First-principles data

1. cubic FrCsBaSrF6 in No. 216: TPSS (remark: doubtful: it includes the strain energy of another functional's geometry) E_mix (ref. Fr2BaSrF6 and Cs2BaSrF6, both Fm-3m) 0.125 meV/atom